Q: What does r2SCAN give for a self-trapped hole (STH) in SrTe$_{3}$O$_{8}$ (P4$_{2}$/m, tetragonal)?
A: The trapping energy E$_{trap}$ is 0.48 eV, the trap level above the valence band edge is 1.34 eV and the lattice distortion energy is 0.86 eV.

Task: estimate the HSE06 result for the MgZnSi$_{2}$As$_{4}$(110) surface (I$\bar{4}$, tetragonal) (MgSiAs$_{2}$-terminated, with As beneath, from the bulk band edges).
Answer: ionization potential (IP) 5.3 eV